[r2SCAN meta-GGA] Cl at the Σ13 symmetric tilt grain boundary of fcc Cu with boundary plane (320) and tilt axis [001], A = 0.69 nm² per solute (remark: not checked against measurements): surface segregation energy from a substitutional site in bulk Cu, solute left at its as-cleaved site (negative if bound) = -3.64 eV